- monoclinic SrLa2IrO6 (P2_1/c): DFT-r2SCAN Sr quadrupolar coupling magnitude 30.8 MHz, maximum strontium nuclear quadrupole resonance (NQR) frequency 5.12 MHz
- BaLaTcN4 (P21/m): DFT-r2SCAN La quadrupolar coupling magnitude 58.1 MHz, maximum lanthanum nuclear quadrupole resonance (NQR) frequency 11.8 MHz, EFG tensor eigenvalue V_zz for Tc -5.46 ×10²¹ V/m², EFG asymmetry (Tc) 0.02, Tc quadrupolar coupling magnitude 17.0 MHz, maximum technetium nuclear quadrupole resonance (NQR) frequency 2.84 MHz
- tetragonal La4ThP5 (I4/m): r2SCAN+rVV10 Th quadrupolar coupling magnitude 733 MHz, maximum thorium nuclear quadrupole resonance (NQR) frequency 220 MHz
- monoclinic NaLi3ZnTeO6 (C2): DFT-r2SCAN Zn quadrupolar coupling magnitude 9.14 MHz, maximum zinc nuclear quadrupole resonance (NQR) frequency 2.46 MHz, EFG tensor eigenvalue V_zz for Te -1.13 ×10²¹ V/m², EFG asymmetry (Te) 0.05
- Ba2SrCrN4 (Pmmn): DFT-r2SCAN Sr quadrupolar coupling magnitude 77.6 MHz, maximum strontium nuclear quadrupole resonance (NQR) frequency 12.9 MHz, EFG tensor eigenvalue V_zz for Cr -3.18 ×10²¹ V/m², EFG asymmetry (Cr) 0.37, Cr quadrupolar coupling magnitude 11.5 MHz, maximum chromium nuclear quadrupole resonance (NQR) frequency 5.89 MHz
- BaRh2GeAs (I4mm): DFT-r2SCAN As quadrupolar coupling magnitude 22.4 MHz, maximum arsenic nuclear quadrupole resonance (NQR) frequency 11.2 MHz
- tetragonal Ca2TiPt4Si3 (P-4m2): DFT-r2SCAN Ti quadrupolar coupling magnitude 9.16 MHz, maximum titanium nuclear quadrupole resonance (NQR) frequency 1.96 MHz
- monoclinic NiCu2Ga8 (C2/m): DFT-r2SCAN Cu quadrupolar coupling magnitude 5.22 MHz, maximum copper nuclear quadrupole resonance (NQR) frequency 2.98 MHz
- monoclinic MnCrS4 (C2/m): r2SCAN+rVV10 Cr quadrupolar coupling magnitude 0.852 MHz, maximum chromium nuclear quadrupole resonance (NQR) frequency 0.488 MHz
- tetragonal BaLa2MnSe5 (I4/mcm): r2SCAN+rVV10 La quadrupolar coupling magnitude 18.0 MHz, maximum lanthanum nuclear quadrupole resonance (NQR) frequency 3.82 MHz, EFG tensor eigenvalue V_zz for Mn -2.85 ×10²¹ V/m², EFG asymmetry (Mn) 0.00, Mn quadrupolar coupling magnitude 22.7 MHz, maximum manganese nuclear quadrupole resonance (NQR) frequency 6.82 MHz
- triclinic C12H9ClMnN8 (P-1): r2SCAN+rVV10 Cl quadrupolar coupling magnitude 68.6 MHz, maximum chlorine nuclear quadrupole resonance (NQR) frequency 34.4 MHz
- Na4InSbO6 (C2): DFT-r2SCAN Sb quadrupolar coupling magnitude 27.3 MHz, maximum antimony nuclear quadrupole resonance (NQR) frequency 7.65 MHz
- Co8NiSi4B2 (I-42m): DFT-r2SCAN B quadrupolar coupling magnitude 0.708 MHz, maximum boron nuclear quadrupole resonance (NQR) frequency 0.368 MHz
- RbLiHfF6 (P-31c): DFT-r2SCAN Li quadrupolar coupling magnitude 0.056 MHz, maximum lithium nuclear quadrupole resonance (NQR) frequency 0.028 MHz, EFG tensor eigenvalue V_zz for Hf 3.48 ×10²¹ V/m², EFG asymmetry (Hf) 0.00, Hf quadrupolar coupling magnitude 284 MHz, maximum hafnium nuclear quadrupole resonance (NQR) frequency 60.8 MHz
- La2MnPd4Ge3 (P-4m2): DFT-r2SCAN Mn quadrupolar coupling magnitude 29.3 MHz, maximum manganese nuclear quadrupole resonance (NQR) frequency 8.78 MHz
- tetragonal NdCuOTe (P4/nmm): DFT-r2SCAN O quadrupolar coupling magnitude 0.251 MHz, maximum oxygen nuclear quadrupole resonance (NQR) frequency 0.075 MHz, EFG tensor eigenvalue V_zz for Te 5.09 ×10²¹ V/m², EFG asymmetry (Te) 0.00